[r2SCAN+U] ilmenite-type MnSnO3, (01-12) slab, on: anion: E_ads(H) on an anion = -0.59 eV
[r2SCAN+rVV10] CuPtAsSe2 in Cmc21: compression modulus = 111 GPa
[DFT-PBEsol] Ga2 Rh2 Sr1 in Fddd: compression modulus = 87 GPa
[DFT-r2SCAN] Zr5Hg3 in P4/mmm: compression modulus = 105 GPa
[DFT-r2SCAN] ScPtSi2 in Pnma: formation energy per atom = -0.9 eV per atom
[derived from HSE06+D3, and from the study of self-trapping (r2SCAN, with the carrier's self-interaction removed), with any spin-orbit correction] Dy3 In5 O12 in Ia-3d (remark: 4f levels left out): theoretical Eg (incl. any SOC shift) − STH level depth = 2.09 eV
[DFT-HSE06] I2 O1 Rb4 in I4/mmm: theoretical bandgap = 2.0 eV
[r2SCAN+rVV10] Mo1 Sc1 in Pm-3m: atomic volume = 19 Å³ per atom
[DFT-HSE06] Mg5 O6 Zn1 in C2/m: atomic volume = 9 Å³ per atom
[a search for surface states (r2SCAN)] B2 Ca1 Ge1 O6 in R-3: theoretical extension of empty surface states into the gap from the conduction band edge = 0.32 eV, theoretical band gap narrowing due to occupied surface states = 0.79 eV, theoretical portion of the bandgap spanned by surface states = 1.11 eV
[G0W0 from r2SCAN, with spin-orbit coupling where it matters, at 300 K] tetragonal BaO2 in I4/mmm, start: r²SCAN, carriers: holes: hole DOS effective mass (G0W0) = 3.87 m₀
[DFT-HSE06] Ba6CeO8 in Fm-3m: theoretical minimum vertical gap between the valence and conduction bands = 4.19 eV, theoretical energy gap including spin-orbit interaction = 4.04 eV